At the rev-vdW-DF2 on r²SCAN+rVV10 geometries level, freestanding single-vacancy graphene (one C removed) with one H atom on it (remark: r2SCAN+rVV10 missed the one such barrier measured; partly strain, at r2SCAN+rVV10's lattice constant) shows an energy relative to the free atom (at the transition state for passing through) of -3.85 eV, an energy relative to ½ H2 (at the transition state for passing through) of -1.43 eV and an energy relative to an adatom on the pristine sheet (at the transition state for passing through) of -2.90 eV.